bare Mo(110), reaction [C5H14NSi]* + SiH2(NEt2)2 → NEt2* + [C5H14NSi]SiH2(NEt2)* (SiH2(NEt2)2 = bis(diethylamino)silane) at a full inhibitor layer of (dimethylamino)trimethylsilane (bound by SiMe3(NMe2) → SiC5H14N* + ½ H2; 2.0 per nm²), 1.54 nm² cell, gas at 10 Pa by transition-state theory on optB88-vdW//r2SCAN+rVV10 (remark: not checked against measurements; from a constrained structure, not a true saddle; the final products' energy is unknown; with estimated vibrations) → log10 of the site-normalised net rate (s⁻¹) at 150 °C, parallel reactions not considered -35.8, log10 of the site-normalised net rate (s⁻¹) at 250 °C, parallel reactions not considered -29.6, log10 of the site-normalised net rate (s⁻¹) at 350 °C, parallel reactions not considered -25.4
bare W(110) surface, reaction 2 SiC4H11O3* → SiC4H10O3* + C4H10 + SiH2O3* at a full inhibitor layer of butyltrihydroxysilane (bound by Si(nBu)(OH)3 → SiC4H11O3* + ½ H2; 5.4 per nm²), 1.48 nm² cell by transition-state theory on r2SCAN+rVV10 (remark: this method missed its lab check on layers' densities and losses; other bonds change too; the products may lie far above their lowest places) → log10 of the site-normalised net rate (s⁻¹) at 150 °C, parallel reactions not considered -12.7, log10 of the site-normalised net rate (s⁻¹) at 250 °C, parallel reactions not considered -7.6, log10 of the site-normalised net rate (s⁻¹) at 350 °C, parallel reactions not considered -4.1, log10 of the site-normalised net rate (s⁻¹) at 450 °C, parallel reactions not considered -1.6